Formula & Symmetry & Theory & Result \\
\hline
InOF & No. 59 & r2SCAN+rVV10 & average QTAIM atomic volume of In 11.6 Å^3; average QTAIM atomic volume of O 13.0 Å^3; average QTAIM atomic volume of F 13.6 Å^3 \\
Hg$_2$SIBr & No. 12 & r2SCAN+rVV10 & average QTAIM atomic volume of Hg 25.2 Å^3; average QTAIM atomic volume of S 26.4 Å^3; average QTAIM atomic volume of I 43.4 Å^3; average QTAIM atomic volume of Br 34.9 Å^3 \\
ScTa2NbC4 & P2/m & r2SCAN & average QTAIM atomic volume of Sc 8.6 Å^3; average QTAIM atomic volume of Ta 10.8 Å^3; average QTAIM atomic volume of Nb 11.1 Å^3; average QTAIM atomic volume of C 12.4 Å^3 \\
InGaTe$_3$ & No. 14 & r2SCAN+rVV10 & average QTAIM atomic volume of In 22.6 Å^3; average QTAIM atomic volume of Ga 18.0 Å^3; average QTAIM atomic volume of Te 42.5 Å^3 \\
Li$_2$CuI$_3$ & No. 9 & r2SCAN+rVV10 & average QTAIM atomic volume of Li 4.1 Å^3; average QTAIM atomic volume of Cu 17.0 Å^3; average QTAIM atomic volume of I 51.7 Å^3 \\
MoNiP$_2$ & No. 194 & r2SCAN & average QTAIM atomic volume of Mo 13.6 Å^3; average QTAIM atomic volume of Ni 9.8 Å^3; average QTAIM atomic volume of P 15.1 Å^3 \\
Sr6Nb2O11 & P1 & r2SCAN & average QTAIM atomic volume of Sr 16.9 Å^3; average QTAIM atomic volume of Nb 9.6 Å^3; average QTAIM atomic volume of O 15.6 Å^3 \\
Zr$_4$Ni$_2$In$_5$ & No. 10 & r2SCAN & average QTAIM atomic volume of Zr 15.9 Å^3; average QTAIM atomic volume of Ni 17.0 Å^3; average QTAIM atomic volume of In 25.2 Å^3 \\
MgRh$_4$CuGa$_2$ & No. 123 & r2SCAN & average QTAIM atomic volume of Mg 4.8 Å^3; average QTAIM atomic volume of Rh 17.4 Å^3; average QTAIM atomic volume of Cu 10.4 Å^3; average QTAIM atomic volume of Ga 11.5 Å^3 \\
HgOs$_2$F$_{11}$ & No. 12 & r2SCAN & average QTAIM atomic volume of Hg 26.9 Å^3; average QTAIM atomic volume of Os 10.6 Å^3; average QTAIM atomic volume of F 14.8 Å^3 \\
CsBaNpBr$_6$ & No. 163 & r2SCAN+U & average QTAIM atomic volume of Cs 41.5 Å^3; average QTAIM atomic volume of Ba 29.2 Å^3; average QTAIM atomic volume of Np 22.5 Å^3; average QTAIM atomic volume of Br 45.5 Å^3 \\
Ti$_3$ZnC$_2$ MAX phase & - & r2SCAN & average QTAIM atomic volume of Ti 9.3 Å^3; average QTAIM atomic volume of Zn 21.8 Å^3; average QTAIM atomic volume of C 12.8 Å^3 \\
Y$_4$MgCo & No. 216 & r2SCAN & average QTAIM atomic volume of Y 23.1 Å^3; average QTAIM atomic volume of Mg 28.3 Å^3; average QTAIM atomic volume of Co 32.8 Å^3 \\
PbSeO$_3$ & No. 14 & r2SCAN & average QTAIM atomic volume of Pb 21.8 Å^3; average QTAIM atomic volume of Se 14.8 Å^3; average QTAIM atomic volume of O 14.5 Å^3 \\
ordered Mg$_{0.5}$Cd$_{0.5}$O & No. 59 & r2SCAN & average QTAIM atomic volume of Mg 4.8 Å^3; average QTAIM atomic volume of Cd 13.3 Å^3; average QTAIM atomic volume of O 13.5 Å^3 \\
LaCu2Sb2O4Te2 & I4/mmm & r2SCAN+rVV10 & average QTAIM atomic volume of La 17.3 Å^3; average QTAIM atomic volume of Cu 13.7 Å^3; average QTAIM atomic volume of Sb 19.2 Å^3; average QTAIM atomic volume of O 13.3 Å^3; average QTAIM atomic volume of Te 31.2 Å^3 \\